Crystal, System, Method, Remark, Average initial-state O 1s core-level binding energy shift relative to the same atoms in the defect-free structure [eV]
InGaZnO4 in the amorphous phase, "13 O atoms (those within 4 Å of the defect) at an O vacancy holding one H (charge +1; as H on metal; the missing O was bonded to 2 In and 1 Ga; nearest metals Ga at 1.9 Å, In at 2.1 Å, In at 2.7 Å, In at 3.5 Å and In at 3.6 Å)", r2SCAN, "not checked against measurements; a learned potential made the glass; without the cell's charged background, about 0.2 eV higher per unit of positive charge", 0.13